{"formula": "monoclinic AuGeNbO5", "sg": "P2_1, monoclinic", "xc": "r2SCAN meta-GGA", "net magnetic moment [μB/atom]": 0.0}
{"formula": "hexagonal Ti2NbCdC2", "sg": "P6_3/mmc, hexagonal", "xc": "r2SCAN meta-GGA", "net magnetic moment [μB/atom]": 0.0}